Computed values

RPBE run on silver diffusion along the Σ5 (310)[001] symmetric tilt grain boundary in fcc rhodium (remark: the same calculation in r2SCAN missed its lab check; may depend on the cell's width) finished: barrier to silver migration by an interstitial or interstitialcy mechanism along [001] = 0.98 eV, barrier to silver migration by an interstitial or interstitialcy mechanism along [1-30] = 1.13 eV